First-principles data

According to PBEsol at r2SCAN's lattice, the Mg$_{\mathrm{C}}$-B$_{\mathrm{C}}$ associate in cubic diamond (carbon) (charge 0, Cs but nearly C3v symmetry, local vibrational mode: the highest of 2, mainly a stretch of C-B) has a ν$_{harm}$ of 1377 cm⁻¹.